First-principles data

rhombohedral MgGa$_{2}$HfO$_{6}$ in R3, rhombohedral, neutral interstitial Cu atom (Cu$_{\mathrm{i}}$), supercell size: 40 atoms, reference: pure elements by TPSS (remark: doubtful: it includes the strain energy of another functional's geometry) -> ΔE$_{f}$ 5.24 eV